Calculated properties

Within r2SCAN meta-GGA, a free-standing 1.47 nm diameter [100] nanowire of OsAl (space group Pm-3m) (Al19Os19 per period, 38 atoms in total) is found to have a bond deficit of the ideal cut normalised to the bulk bond count (r_cut = 3.12 Å) of 17 % and a fraction of undercoordinated atoms in the ideal bulk-cut structure of 58 %.
Within r2SCAN meta-GGA, a free-standing 1.28 nm diameter [001] nanowire of TiSi2 (space group Fddd) (a < b < c setting, 78 atoms per wire unit cell, composition Ti26Si52) is found to have a bond deficit of the ideal cut normalised to the bulk bond count (r_cut = 3.06 Å) of 21 % and a fraction of undercoordinated atoms in the ideal bulk-cut structure of 64 %.